{"formula": "iridium(IV) oxide", "sg": "P42/mnm, No. 136", "case": "Ru incorporated on the Ir sublattice (Ru_Ir), 1 of 8 replaced", "xc": "OFR2", "remark": "doubtful: it includes the strain energy of another functional's geometry", "ΔE_sub [eV]": -0.98}
{"formula": "HgCd2O3", "sg": "R-3m, No. 166", "case": "Au incorporated on the Cd sublattice (Au_Cd), 1 of 8 replaced", "xc": "r²SCAN+SOC", "remark": "doubtful: it includes the strain energy of another functional's geometry", "ΔE_sub [eV]": 3.33}